Calculated properties

compound & space group & theory & result \\
\hline
Na$_2$Cr$_3$Te$_2$Se$_4$ & C2/m, No. 12 & r2SCAN meta-GGA & energy of formation -0.87 eV per atom \\
Co$_2$AuZn$_3$ & Cmmm, No. 65 & r2SCAN meta-GGA & states at the Fermi level 0.23 per eV per atom \\
ScZrAu$_2$Ga$_2$ & P$\bar{6}$m2, No. 187 & r2SCAN meta-GGA & reflectance (450 nm) 45 %; reflectance (550 nm) 50 %; reflectance (633 nm) 51 %; reflectance (650 nm) 51 % \\
TiMoF$_6$ & C2/m, No. 12 & HSE06 hybrid DFT & calculated least direct gap 3.08 eV \\
Na$_2$WF$_6$ & P4$_2$/mnm, No. 136 & r2SCAN+U & other spins edge below the valence band top 3.73 eV; other spins edge above the conduction band bottom 0.97 eV \\
MgIn$_{14}$Bi & Amm2, No. 38 & r2SCAN meta-GGA & mean Bader basin volume (Mg) 9.3 Å³; mean Bader basin volume (In) 27.1 Å³; mean Bader basin volume (Bi) 35.5 Å³ \\
TaV$_3$Ga$_2$ & C2/m, No. 12 & r2SCAN meta-GGA & states at Fermi level with spin-orbit coupling 0.50 per eV per atom \\
Sc2HfRu3 & P-3m1 & r2SCAN meta-GGA & bulk modulus 172 GPa \\
C14H10O5 & P-1 & r2SCAN+rVV10 & energy of formation -0.32 eV per atom \\
TaNi$_4$Pd & F$\bar{4}$3m, No. 216 & r2SCAN meta-GGA & shear modulus 118 GPa; Young's modulus 305 GPa; Poisson ratio 0.29; density 12 g/cm³; hydrostatic bulk modulus 243 GPa; universal anisotropy index 0.03 \\
RbBe$_2$AlF$_8$ & R$\bar{3}$m, No. 166 & r2SCAN meta-GGA & mean Bader charge (Rb) 0.94 e; mean Bader charge (Be) 1.79 e; mean Bader charge (Al) 2.66 e; mean Bader charge (F) -0.90 e \\
La4P3Cl & Cmmm & r2SCAN+rVV10 & interband ε2 (3 eV) 5.5; interband ε2 (5 eV) 6.8 \\